DFT results

We ran HSE06 on r²SCAN geometries on an O atom (bonded to 2 In and 1 Ga; 2.65 Å from the defect) at an O vacancy holding two H (charge 0; as two H on metals; the missing O was bonded to 2 In and 2 Ga; nearest metals Ga at 2.1 Å, In at 2.1 Å, Ga at 2.2 Å, In at 2.5 Å and Ga at 3.3 Å) in amorphous In-Ga oxide (In:Ga = 3:1) (remark: such values missed their lab check; a learned potential made the glass) and found that its C_Q(¹⁷O) is 5.75 MHz.